When nitrogen replacing oxygen paired with lithium replacing gallium in monoclinic Ga2O3 (q = +2, 3-coordinate O and 4-coordinate Ga sites, point group C1) is calculated with RPBE at r²SCAN's lattice, the average distance between the defect N and its 2 neighbouring O atoms in a supercell of 80 lattice sites sampled at a single k-point is 1.355 Å and the shortest defect bond length d_Li-O from a single-k-point calculation in the 80-site supercell is 1.761 Å.
When silicon replacing hafnium paired with nitrogen replacing oxygen in o-HfO2 (Pca21) (charge state +3, 3-fold coordinated O site, C1 symmetry) is calculated with RPBE at r²SCAN's lattice, the interatomic distance d_N–O from the defect N, averaged over 2 adjacent O atoms is 1.475 Å and the interatomic distance d_Si–O from the defect Si, averaged over 2 adjacent O atoms is 1.724 Å.
When nitrogen replacing oxygen paired with indium replacing tin in rutile SnO2 (charge state +4, C1 symmetry) is calculated with r2SCAN, the interatomic distance d_N–O from the defect N, averaged over 2 adjacent O atoms is 1.267 Å and the total spin magnetic moment is 0 Bohr magnetons.
We ran PBEsol at r²SCAN's lattice on nitrogen replacing oxygen paired with aluminum replacing germanium in rutile GeO2 (charge state +4, C1 symmetry) (remark: the defect has a further local mode, which wasn't calculated; further local modes may be missing) and found that its interatomic distance d_N–O from the defect N, averaged over 2 adjacent O atoms is 1.274 Å and its interatomic distance d_Al–O from the defect Al, averaged over 3 adjacent O atoms is 1.744 Å.